- antimony(III) oxide (Sb<sub>2</sub>O<sub>3</sub>) (space group Pccn): HSE06 hybrid DFT calculated smallest direct gap 3.19 eV, calculated SOC-corrected band gap 3.18 eV [observed: optical gap 3.3 eV (orthorhombic)]
- TlBa<sub>4</sub>InTa<sub>2</sub>O<sub>12</sub>(101) slab (space group I4<sub>1</sub>/a): r2SCAN meta-GGA (remark: may be polar) surface energy per unit area 1.24 J m-2
- Nb<sub>4</sub>C<sub>3</sub> (space group Pm-3m): r2SCAN meta-GGA mass density 7.69 g/cm3, E<sub>coh</sub> per atom 7.44 eV atom⁻¹, electronic density of states at the Fermi level N(E<sub>F</sub>) 0.605 per eV per atom
- LaCuOSe (space group P4/nmm): the study of doping limits (r2SCAN, against HSE06's band edges) p-type Fermi-level pinning energy above the valence-band maximum -0.91 eV, E<sub>C</sub> − E<sub>F</sub> at the n-type doping limit 1.98 eV
- Ni<sub>4</sub>Al<sub>3</sub>Si (space group R-3m): r2SCAN meta-GGA E<sub>form</sub> -0.61 eV atom⁻¹
- RbScTe<sub>2</sub> (space group P-3m1): r2SCAN+rVV10 B<sub>0</sub> 34 GPa
- BaFe<sub>4</sub>B<sub>4</sub> (space group P4<sub>2</sub>/n): DFT (PBEsol) volume 10.8 A^3/atom
- HfTi2Si6 (space group Cmcm): r2SCAN meta-GGA shear modulus 108 GPa, Young modulus 256 GPa
- GaSbSiSe<sub>2</sub> (space group P6<sub>3</sub>mc): r2SCAN+rVV10 magnetization M 0.00 μ_B/atom
- magnesium pyrosulfate (MgS<sub>2</sub>O<sub>7</sub>) (space group Cc), spin polarization neglected: r2SCAN meta-GGA E<sub>form</sub> -1.78 eV atom⁻¹
- Zr<sub>4</sub>Ta<sub>9</sub>C<sub>11</sub> (space group P-1): r2SCAN meta-GGA B<sub>0</sub> 250 GPa
- MgV2O6 (space group P-31m): r2SCAN meta-GGA B<sub>0</sub> 149 GPa
- TiAgB (space group P-3m1): r2SCAN meta-GGA mass density 7.02 g/cm3, energy above the lowest-energy combination of other phases 77 meV/atom, E<sub>coh</sub> per atom 5.10 eV atom⁻¹, electronic density of states at the Fermi level N(E<sub>F</sub>) 0.44 per eV per atom
- GdBi<sub>23</sub>Cu<sub>8</sub>O<sub>48</sub> (space group C2): r2SCAN+U (remark: the magnetic order is undecided) magnetization M 0.09 μ_B/atom
- BaSi<sub>4</sub>O<sub>9</sub> (space group P-6c2): HSE06 with spin-orbit coupling where it matters, over all directions average electron effective mass 0.61 m_0
- Pt<sub>2</sub>NiAl (space group P4/mmm): r2SCAN meta-GGA mass density 14.59 g/cm3, energy above the lowest-energy combination of other phases -31 meV/atom, E<sub>coh</sub> per atom 5.61 eV atom⁻¹, electronic density of states at the Fermi level N(E<sub>F</sub>) 0.42 per eV per atom
- Mg2NiRhAs2 (space group Pmn21): r2SCAN meta-GGA B<sub>0</sub> 116 GPa
- Ca<sub>4</sub>NiGe<sub>3</sub> (space group C2/m): r2SCAN meta-GGA shear modulus 29 GPa, Young modulus 73 GPa
- Sc4TaC3SBr (space group R3m): r2SCAN meta-GGA B<sub>0</sub> 134 GPa
- Cu<sub>6</sub>Ga<sub>6</sub>Te<sub>5</sub>Se<sub>7</sub> (space group P1): r2SCAN+rVV10 volume 23.7 A^3/atom
- Sr4W3S7 (space group Fm-3m): HSE06 hybrid DFT calculated E<sub>gap</sub> 1.71 eV
- CuMo<sub>2</sub>N<sub>3</sub> (space group P-6m2), rich: N: r2SCAN meta-GGA γ (most stable face and termination, N-rich limit) 2.07 J m-2, WF of the most easily formed facet in its most stable termination at the nitrogen-rich chemical potential limit 7.25 eV
- MgHg<sub>2</sub>Cd<sub>2</sub>Se<sub>5</sub> (space group I-4m2): r2SCAN+rVV10 E<sub>form</sub> -0.67 eV atom⁻¹
- Y<sub>2</sub>GaHf<sub>3</sub>N<sub>3</sub> (space group Cmcm): r2SCAN meta-GGA magnetization M 0.00 μ_B/atom